First-principles data

With HSE03, we obtain for boron substituting for silicon in GeSiN2O (P21, #4) (25% B substitution) a computed largest E_g near the Fermi energy of 4.045 eV, a computed E_LUMO − E_HOMO of 0.076 eV, a total spin moment per cell of 1 μB and a maximum spin magnetic moment on a single atom of 0.402 μB.